First-principles data

With HSE06, we obtain for the (100) surface of Mg<sub>2</sub>Sn<sub>2</sub>GeO<sub>8</sub> (space group C2/m) (thickness t = 15.0 Å) a calculated smallest direct gap of 4.373 eV.
With r²SCAN, we obtain for Sc<sub>3</sub>BC<sub>3</sub> (space group P4/mmm) a volume of 12.3 Å³/atom.
With SevenNet-0 (machine-learned potential), we obtain for a neutral N vacancy (site 1 of 2) in YTaN2O (space group Pmc21) (40-atom cell, from the pure elements) a formation energy of 3.14 eV.
With PBEsol, we obtain for In7Al28As12S2Sb21 (space group P1) (middle pair) an interaction energy of the pair (negative for attraction) of 0.059 eV.
Calculations on In<sub>i</sub><sup>0</sup> in ordered Ag<sub>3</sub>In<sub>0.5</sub>Al<sub>0.5</sub> (space group R-3) (32-site supercell) with HSE06 yield a density of states within about 0.4 eV of the Fermi level of 0.240 states/eV per atom.
With HSEsol, we obtain for Y<sub>2</sub>ZrAs<sub>3</sub> (space group I4/mmm) a density of states within about 0.2 eV of the Fermi level of 0.241 states/eV per atom.
With PBEsol, we obtain for Pb2CdSSe2 (space group I4mm) a calculated band gap of 0.00 eV.
Calculations on the (010) surface of MgSe<sub>2</sub> (space group C2/m) (thickness t = 8.9 Å) with HISS+SOC yield a calculated band gap of 1.16 eV.
Calculations on the (11-20) surface of Zr<sub>2</sub>AlC (space group R-3m) (thickness t = 9.9 Å) with vdW-DF-cx yield a density of states within about 0.2 eV of the Fermi level of 0.711 states/eV per atom.
Calculations on MoRhCo<sub>2</sub> (space group P3m1) with r2SCAN+rVV10 (remark: doubtful: it includes the strain energy of another functional's geometry) yield a formation energy of 0.11 eV/atom.
With r2SCAN+rVV10, we obtain for the (11-20) surface of La<sub>2</sub>ZnCrO<sub>6</sub> (space group R-3) (thickness t = 5.5 Å) a magnetic moment of 0.20 μB/atom.
Calculations on Ca<sub>3</sub>HfPd<sub>4</sub> (space group P4/mmm) with OFR2 (remark: doubtful) yield a density of states within about 0.4 eV of the Fermi level of 0.501 states/eV per atom.
Calculations on the (010) facet of SrCrMn2F8 (space group Cmmm) (11.1 Å film) with HSE06 (remark: not the ground state) yield an ionization potential of 5.56 eV.
With PBEsol, we obtain for Ag<sub>3</sub>PdZn<sub>2</sub>Si<sub>4</sub> (space group C2) a bulk modulus of 104 GPa.
With evGW0@r2SCAN, we obtain for a nanosheet of HRhS<sub>2</sub> (space group Pmn2<sub>1</sub>) (1L nanosheet) a calculated smallest direct gap of 1.791 eV.
Calculations on ordered Ge<sub>0.5625</sub>Si<sub>0.4375</sub> (space group P3m1) with PBEsol yield a calculated widest gap near the Fermi level of 0.220 eV and a calculated gap between filled and empty levels of 0.220 eV.
With r²SCAN, we obtain for As<sub>Se</sub> (next to 4 In) in CaMnIn<sub>4</sub>Se<sub>8</sub> (space group R3m) (site fraction 1/16) a density of states within about 0.4 eV of the Fermi level of 0.180 states/eV per atom, a spin polarisation near the Fermi level of 81.50 %, a net spin moment of the cell of 8.969 μB and a largest spin moment on one atom of 4.371 μB.
Calculations on Sb<sub>Sn</sub> in La<sub>3</sub>RhAl<sub>3</sub>Sn<sub>2</sub> (space group P31m) (site fraction 1/6) with rev-vdW-DF2 (remark: doubtful: it includes the strain energy of another functional's geometry) yield a substitution energy of -0.45 eV.
Calculations on the (010) surface of SrHOI (space group Pnma) (10.5 Å film) with r2SCAN+rVV10 yield an ionization potential of 5.50 eV.
Calculations on the (001) surface of NaAsS<sub>2</sub> (space group C2/c) (thickness t = 8.2 Å) with rev-vdW-DF2 yield an electron affinity of 4.03 eV.
Calculations on In<sub>2</sub>Te<sub>3</sub> (space group P-3m1) with r2SCAN+D3(BJ) yield a lattice constant a of 4.255 Å, a lattice constant c of 10.05 Å, a density of 6.453 g/cm³, a mean distance to the nearest neighbour of 2.927 Å and a mean distance from In to its 6 nearest neighbours of 3.010 Å. Experiment gives In2Te3 (F-43m) a density of 5.75 g/cm³.
With HSE06, we obtain for Cd2MnNbO6 (space group C2) (remark: not the ground state) a magnetic moment of 0.40 μB/atom.
With EAM (force field), we obtain for the (100) surface of Zr<sub>6</sub>PtPd (space group I4/mmm) (thickness t = 11.7 Å) a surface energy of 1.43 J/m2.
With G0W0+BSE, we obtain for SrBF<sub>5</sub> (space group Amm2) a binding energy of the lowest direct exciton of 1.711 eV, an energy of the lowest bright exciton of 9.660 eV and a refractive index at 589 nm with excitons of 1.417.
With r2SCAN+D3(BJ), we obtain for a neutral Se vacancy (site 2 of 2) in Y4CNSe2 (space group P2/m) (32-atom cell, from the pure elements) (remark: doubtful: it includes the strain energy of another functional's geometry) a formation energy of 4.59 eV.
Calculations on the (001) surface of HfNbSn (space group I4/mmm) (thickness t = 15.2 Å) with r²SCAN yield a surface energy of 1.19 J/m2.
Calculations on S substituting for O (site 5 of 8) in MgCdZn6O8 (space group Pm) (1 in 16) with r²SCAN yield a lattice constant a of 5.735 Å, a lattice constant b of 3.316 Å, a lattice constant c of 10.69 Å, a mean distance from the doped site to its 4 nearest neighbours of 2.300 Å and a change in volume per atom of 3.293 %.
With PBEsol, we obtain for LaTa<sub>2</sub>Fe<sub>3</sub> (space group P4/mmm) a formation energy of -0.04 eV/atom.
With HSE06, we obtain for Be<sub>Mg</sub> in MgO (space group Fm-3m) (site fraction 1/27) a calculated widest gap near the Fermi level of 6.413 eV and a calculated gap between filled and empty levels of 6.413 eV. In experiments on undoped MgO (Fm-3m), the band gap is 7.8 eV (direct).
Calculations on the (001) surface of HgPb<sub>2</sub>Br<sub>4</sub> (space group C2/m) (thickness t = 14.4 Å) with HSE12s yield an ionization potential of 6.94 eV.
Calculations on v<sub>Zn</sub><sup>0</sup> in IrZnGa<sub>4</sub> (space group I4/mcm) (24-site supercell) with HSE06 yield a density of states within about 0.4 eV of the Fermi level of 0.324 states/eV per atom.
With OFR2, we obtain for Ti substituting for Ir (site 1 of 2) in TaIr (space group Pmma) (1 in 12) a substitution energy of 1.38 eV.